rev-vdW-DF2//r2SCAN+rVV10 gives the reaction Al* + 3 F* + Sn(acac)2(g) → Al vacancy + AlF2(acac)(g) + SnF(acac)(g) at a top Al atom (originally bonded to 3 O and 3 F) on (0001) surface of fluorinated α-Al2O3, 15.3 F atoms/nm² (in-plane supercell area: 1.37 nm2) (remark: r2SCAN+rVV10 missed its lab check on which materials etch) an overall reaction energy per atom removed of 2.71 eV.